First-principles data

RbMgScF6 (Imma) / DFT-r2SCAN / n-type DOS effective mass: 2.1 m0 / CB effective density of states at 300 K: 7.5e+19 cm^-3 / energy separation between the two lowest conduction bands: 0.02 eV / mh*: 17 m0 / density of states effective mass of holes: 11 m0 / effective valence band density of states (300 K): 9.1e+20 cm^-3